Within PBEsol+DMFT, a slab model of the (110) surface of MgIr₈ (~12 Å thick ({100} of the parent cubic lattice), outermost Ir replaced by Ru) is found to have a theoretical band gap of 0.00 eV. Al substituting for Si (site 1 of 3) in Co2MoSi3 (space group R3m) (1 in 12) was studied in GGA-PBEsol, where its substitution energy equals 0.66 eV. Ag substituting for Pd (site 2 of 3) in Sr2Pd4CuGe3 (space group C222) (1 in 12) was studied in GGA-PBEsol, where its substitution energy equals 1.04 eV. Ba2AgAu4Sb3 (space group P-4m2) was studied in r²SCAN, where its density of states within about 0.4 eV of the Fermi level equals 0.302 states/eV per atom. The (110) surface of Ti₂Nb₂In (space group C2/m) (t_film = 12.7 Å) was studied in GGA-PBEsol, where its surface energy equals 2.12 J/m². The (100) surface of TaGeSb (space group P4/nmm) (t_film = 11.1 Å) was studied in r2SCAN+SOC, where its density of states within about 0.2 eV of the Fermi level equals 0.509 states/eV per atom. Within PET-MAD-S 1.6 (machine-learned potential), the (110) surface of ordered Ba₀.₈Sr₀.₂Au (space group P4/mmm) (t_film = 8.3 Å) is found to have a surface energy of 0.54 J/m². The (100) surface of Pt₄Zn₃Ga (space group I4/mmm) (t_film = 10.0 Å) was studied in HSE, where its theoretical band gap equals 0.00 eV. Sr₂TeH₂ (space group C2/m) was studied in r²SCAN, where its volume equals 22.7 Å³ per atom. Within GGA-PBEsol, I substituting for Se (3-fold site) in CuBSe2 (space group C2/m) (1 in 16) is found to have a density of states within about 0.4 eV of the Fermi level of 0.262 states/eV per atom. The (110) surface of VMo (space group Pm3̄m) (t_film = 10.7 Å) was studied in HSE (remark: doubtful: it includes the strain energy of another functional's geometry), where its surface energy equals 3.05 J/m². Within optB88-vdW, a neutral Ti vacancy (site 2 of 3) in Ti5O (space group C2/c) (36-atom cell) is found to have a density of states within about 0.4 eV of the Fermi level of 0.966 states/eV per atom. LaY₅Sb₆ (space group C2/m) was studied in WC, where its density of states within about 0.4 eV of the Fermi level equals 0.171 states/eV per atom. The (100) surface of Pb2OF2 (space group P42/nmc) (12.3 Å film) was studied in HSE, where its theoretical smallest direct gap equals 4.443 eV. A sheet of At2Br (space group C2) (1 layer) was studied in HSE06+D3(BJ), where its ionization potential equals 6.51 eV. The (100) surface of vanadium digermanide (space group I4/mmm) (t_film = 9.7 Å) was studied in HSE (remark: doubtful: it includes the strain energy of another functional's geometry), where its surface energy equals 1.91 J/m². Cr₂MoCo₅ (space group Cmmm) was studied in SCAN+rVV10 (remark: doubtful: it includes the strain energy of another functional's geometry), where its energy of mixing from Cr3Co5 and Mo3Co5 in the Cmmm structure equals 85.65 meV/atom. La₂Ru₃Co (space group R3̄m) was studied in GGA-PBEsol, where its density of states within about 0.4 eV of the Fermi level equals 1.351 states/eV per atom, its spin polarisation near the Fermi level equals -23.44 % and its largest spin moment on one atom equals 0.869 μB. GeSi₃C (space group R3̄m) was studied in HISS (remark: doubtful), where its theoretical band gap equals 0.25 eV. La₂RhPt₃Si₄ (space group P4̄m2) was studied in GGA-PBEsol, where its energy of formation equals -1.16 eV per atom. CeRu₂P₂ (space group I4/mmm) was studied in r²SCAN, where its volume equals 16.0 Å³ per atom. The (100) surface of URu2Si2 (space group I4/mmm) (8.2 Å film) was studied in SevenNet-l3i5 (machine-learned potential) (remark: not the ground state), where its surface energy equals 1.90 J/m². Within r²SCAN, AgCuSb (space group P4/nmm) is found to have a density of states within about 0.4 eV of the Fermi level of 0.302 states/eV per atom. Tl substituting for In in Sc3InC (space group R-3m) (1 in 7) was studied in r2SCAN-L (remark: doubtful: the average over energy may be far from the value at the Fermi level itself, and can even change the other way), where its density of states within about 0.4 eV of the Fermi level equals 0.249 states/eV per atom.